DFT results

Calculations on Ga2Co2Cr3 (No. 160) with r²SCAN yield a mean Bader charge on chromium atoms of 0.33 e, a mean Bader charge on cobalt atoms of -0.45 e and a mean Bader charge on gallium atoms of -0.05 e.
With r²SCAN, we obtain for Sn6InLa (No. 123) a mean Bader charge on lanthanum atoms of 1.35 e, a mean Bader charge on indium atoms of 0.21 e and a mean Bader charge on tin atoms of -0.26 e.
Calculations on ErNaO2 (No. 15) with r²SCAN yield a mean Bader charge on sodium atoms of 0.86 e, a mean Bader charge on erbium atoms of 2.12 e and a mean Bader charge on oxygen atoms of -1.49 e.
Calculations on Sc2IrAuGa4 (Amm2) with r²SCAN yield a mean Bader charge on scandium atoms of 1.60 e, a mean Bader charge on iridium atoms of -1.74 e, a mean Bader charge on gold atoms of -1.53 e and a mean Bader charge on gallium atoms of 0.02 e.
With r²SCAN, we obtain for Au3PtBa7 (No. 8) a mean Bader charge on barium atoms of 0.97 e, a mean Bader charge on platinum atoms of -1.93 e and a mean Bader charge on gold atoms of -1.63 e.
With r²SCAN+U, we obtain for MgFeAl6Si2O18B2 (No. 26) a mean Bader charge on magnesium atoms of 1.77 e, a mean Bader charge on iron atoms of 1.49 e, a mean Bader charge on aluminum atoms of 2.59 e, a mean Bader charge on silicon atoms of 3.33 e, a mean Bader charge on boron atoms of 2.43 e and a mean Bader charge on oxygen atoms of -1.69 e.
Calculations on PbPdPr (No. 189) with r²SCAN yield a mean Bader charge on praseodymium atoms of 1.49 e, a mean Bader charge on palladium atoms of -1.07 e and a mean Bader charge on lead atoms of -0.42 e.
With r²SCAN, we obtain for AlPdHf (No. 62) a mean Bader charge on hafnium atoms of 1.61 e, a mean Bader charge on palladium atoms of -3.00 e and a mean Bader charge on aluminum atoms of 1.39 e.
Calculations on Sn4Au2Co (No. 12) with r²SCAN yield a mean Bader charge on cobalt atoms of -0.28 e, a mean Bader charge on gold atoms of -0.87 e and a mean Bader charge on tin atoms of 0.50 e.
Calculations on Al2Ga4Zn3 (No. 156) with r²SCAN yield a mean Bader charge on zinc atoms of -0.08 e, a mean Bader charge on gallium atoms of -0.08 e and a mean Bader charge on aluminum atoms of 0.27 e.
Calculations on BaSrAuSb (F-43m) with r²SCAN+rVV10 yield a mean Bader charge on barium atoms of 1.26 e, a mean Bader charge on strontium atoms of 1.42 e, a mean Bader charge on gold atoms of -1.06 e and a mean Bader charge on antimony atoms of -1.62 e.
With r²SCAN+rVV10, we obtain for Ra2N2I (No. 15) a mean Bader charge on radium atoms of 1.37 e, a mean Bader charge on nitrogen atoms of -0.96 e and a mean Bader charge on iodine atoms of -0.82 e.